| crystal | symmetry | system | method | remark | result |
|---|---|---|---|---|---|
| Ga5PAs4 | I-4m2 | +1.6% biaxial strain in the (001) plane, other dimensions held | GFN1-xTB (tight binding) | without LO-TO splitting | highest Γ-point phonon frequency 299 cm^-1 |
| Ni2PtAg3Bi6 | R-3, No. 148 | - | PBEsol | without LO-TO splitting | highest Γ-point phonon frequency 174 cm^-1 |
| La3ZnIn2 | P4/mmm, No. 123 | (001) biaxial strain, ε = +1.5% | HSE06 | - | electronic DOS in a window of about ±0.2 eV centered on the Fermi energy 0.609 states/eV per atom; elastic strain energy 2.897 meV atom⁻¹; average in-plane stress (tensile positive) 0.953 GPa |
| Mn2GeSe4 | Cmmm, No. 65 | - | r²SCAN | not the ground state | net spin moment 0.00 μB/atom |
| Mn3ZnS2Te2 | Pm, No. 6 | under +2.4% shear between [001] and [010] | HSE06 | - | average nearest-neighbor distance 2.480 Å; shortest Te–X distance (X in the first shell) 2.616 Å; first-shell Te bond distance (max.) 2.778 Å |
| TaPt5 | C2/m | -3% biaxial strain in the (001) plane | MACE-MPA-0 (machine-learned potential) | - | elastic strain energy 32.91 meV atom⁻¹; average in-plane stress (tensile positive) -11.17 GPa |
| FePt2Ni | P4/mmm | - | RPA@PBEsol | doubtful: it includes the strain energy of another functional's geometry | heat of formation -0.30 eV per atom |
| Sc5Co4Ni | P4/mmm | - | PBEsol | without LO-TO splitting | highest Γ-point phonon frequency 311 cm^-1 |